Compound, Case, Method, Remark, Initial-state Ga 1s binding-energy shift (relative to its element's mean in the defect-free film) [eV], Initial-state Ga 1s binding-energy shift (relative to the same atom without the defect) [eV]
amorphous ternary oxide containing gallium and zinc in a mole ratio of 5 to 1, "Ga atom (bonded to 4 O; 3.61 Å from the defect) at an O vacancy (charge 0; the missing O was bonded to 3 Ga; nearest metals Ga at 1.4 Å, Ga at 1.6 Å, Ga at 2.6 Å, Ga at 3.3 Å and Ga at 3.3 Å)", r2SCAN, not checked against measurements; a learned potential made the glass; includes a lasting rearrangement of the glass; with the core hole its sign may differ, 0.20, -0.20
amorphous Ga-Zn oxide (Ga:Zn = 1:1), "Ga atom (with a share of the trapped electrons; neighbours O at 1.84, 1.97 and 2.02 Å; nearest metal Zn at 2.33 Å; 2.67 Å from the defect) at interstitial H (charge -1; as a hydroxyl; nearest metals Zn at 2.4 Å, Zn at 2.4 Å, Zn at 2.5 Å, Zn at 2.6 Å and Ga at 2.7 Å)", r2SCAN, "not checked against measurements; a learned potential made the glass; metals trap two of the electrons; includes a lasting rearrangement of the glass; without the cell's charged background, about 0.2 eV higher per unit of positive charge; with the core hole its sign may differ", -0.32, -0.14
"amorphous mixed oxide of indium, gallium and zinc in the atomic proportions 1:3:2", "Ga atom (bonded to 4 O; 3.93 Å from the defect) at an O vacancy with one H 3.6 Å away (charge -1; as H on metal; the missing O was bonded to 1 Ga and 3 Zn; the metals nearest to the vacant site are Zn at 1.2 Å, Ga at 1.6 Å, Zn at 2.4 Å, Ga at 3.0 Å and Ga at 3.5 Å)", r2SCAN, "not checked against measurements; a learned potential made the glass; metals trap two of the electrons, and in HSE06 such forms are almost never as stable as charge +1; without the cell's charged background, about 0.2 eV higher per unit of positive charge; with the core hole its sign may differ", -0.05, -0.05
amorphous ternary oxide containing gallium and zinc in a mole ratio of 1 to 2, "Ga atom (with a share of the trapped electrons; neighbours O at 1.93, 1.96 and 2.01 Å; nearest metal Zn at 2.57 Å; 1.7 Å from the defect) at an O vacancy holding one H (charge -1; as H on metal; the missing O was bonded to 1 Ga and 3 Zn; nearest metals Zn at 1.3 Å, Ga at 1.7 Å, Zn at 2.0 Å, Zn at 2.1 Å and Zn at 3.2 Å)", r2SCAN, "not checked against measurements; a learned potential made the glass; it may ionize in a larger cell; metals trap two of the electrons, and in HSE06 such forms are almost never as stable as charge +1; without the cell's charged background, about 0.2 eV higher per unit of positive charge; with the core hole its sign may differ", -0.18, -0.33
amorphous ternary oxide containing indium and gallium in a mole ratio of 1 to 5, "Ga atom (bonded to 5 O; to 4 O without the defect; 3.07 Å from the defect) at interstitial H (charge +1; as a hydroxyl; nearest metals Ga at 2.4 Å, Ga at 2.5 Å, Ga at 2.6 Å, Ga at 2.8 Å and Ga at 3.1 Å)", r2SCAN, "not checked against measurements; a learned potential made the glass; includes a lasting rearrangement of the glass; without the cell's charged background, about 0.2 eV higher per unit of positive charge; with the core hole its sign may differ", 0.21, -0.07
amorphous ternary oxide containing indium and gallium in a mole ratio of 2 to 1, "Ga atom (bonded to 5 O; 3.86 Å from the defect) at an O vacancy holding one H (charge +1; as H on metal; the missing O was bonded to 4 In; nearest metals In at 2.2 Å, In at 2.2 Å, In at 2.4 Å, In at 2.6 Å and In at 3.6 Å)", r2SCAN, "not checked against measurements; a learned potential made the glass; without the cell's charged background, about 0.2 eV higher per unit of positive charge; with the core hole its sign may differ", 0.05, 0.06
amorphous ternary oxide containing indium and gallium in a mole ratio of 1 to 2, "Ga atom (bonded to 5 O; 2.32 Å from the defect) at an O vacancy with two H 3.5 and 4.1 Å away (charge 0; as two H on metals; the missing O was bonded to 1 In and 2 Ga; the metals nearest to the vacant site are Ga at 2.0 Å, In at 2.0 Å, Ga at 2.3 Å, In at 3.0 Å and In at 3.5 Å)", r2SCAN, not checked against measurements; a learned potential made the glass; with the core hole its sign may differ, -0.11, -0.21
"amorphous mixed oxide of indium, gallium and zinc in the atomic proportions 1:1:2", "Ga atom (bonded to 4 O; 3.04 Å from the defect) at an O vacancy (charge +2; the missing O was bonded to 1 Ga and 2 Zn; nearest metals Zn at 2.4 Å, Zn at 2.5 Å, Ga at 3.0 Å, Zn at 3.1 Å and Ga at 3.3 Å)", r2SCAN, "not checked against measurements; a learned potential made the glass; without the cell's charged background, about 0.2 eV higher per unit of positive charge; with the core hole its sign may differ", 0.22, 0.32
"amorphous mixed oxide of indium, gallium and zinc in the atomic proportions 2:3:1", "Ga atom (with a share of the trapped electrons; neighbours O at 1.91, 1.93 and 1.98 Å; nearest metal Zn at 2.46 Å; 1.99 Å from the defect) at an O vacancy holding one H (charge -1; as H on metal; the missing O was bonded to 1 In, 2 Ga and 1 Zn; nearest metals Zn at 1.6 Å, Ga at 2.0 Å, Ga at 2.1 Å, In at 2.5 Å and Ga at 2.9 Å)", r2SCAN, "not checked against measurements; a learned potential made the glass; it may ionize in a larger cell; metals trap two of the electrons, and in HSE06 such forms are almost never as stable as charge +1; without the cell's charged background, about 0.2 eV higher per unit of positive charge; with the core hole its sign may differ", -0.25, -0.29
"amorphous mixed oxide of indium, gallium and zinc in the atomic proportions 5:1:6", "Ga atom (bonded to 4 O; 1.76 Å from the defect) at an O vacancy (charge +2; the missing O was bonded to 2 In and 1 Ga; nearest metals Ga at 1.8 Å, In at 2.4 Å, In at 2.6 Å, Zn at 3.2 Å and In at 3.5 Å)", r2SCAN, "not checked against measurements; a learned potential made the glass; without the cell's charged background, about 0.2 eV higher per unit of positive charge; with the core hole its sign may differ", 0.28, 0.21
amorphous In-Ga-Zn oxide (In:Ga:Zn = 1:2:1), "Ga atom (bonded to 5 O; 3.87 Å from the defect) at an O vacancy holding two H (charge 0; as two H on metals; the missing O was bonded to 2 Ga and 1 Zn; nearest metals Ga at 1.7 Å, Zn at 2.6 Å, Ga at 2.6 Å, Ga at 3.1 Å and Ga at 3.1 Å)", r2SCAN, not checked against measurements; a learned potential made the glass; includes a lasting rearrangement of the glass; with the core hole its sign may differ, -0.23, -0.08
amorphous Ga-Zn oxide (Ga:Zn = 2:1), "Ga atom (bonded to 4 O; 3.97 Å from the defect) at an O vacancy with two H 3.4 and 5.8 Å away (charge +2; as one H on metal and a hydroxyl; the missing O was bonded to 2 Ga and 1 Zn; the metals nearest to the vacant site are Ga at 1.7 Å, Ga at 2.0 Å, Zn at 2.2 Å, Ga at 3.3 Å and Zn at 3.4 Å)", r2SCAN, "not checked against measurements; a learned potential made the glass; includes a lasting rearrangement of the glass; without the cell's charged background, about 0.2 eV higher per unit of positive charge; with the core hole its sign may differ", 0.02, 0.28